Al5InP4As2 [Cm] was studied in LAK (remark: doubtful: it includes the strain energy of another functional's geometry), where its energy of mixing ΔE_mix (reference states: In3P2As and Al3P2As, both in space group Cm) equals 19.08 meV/atom.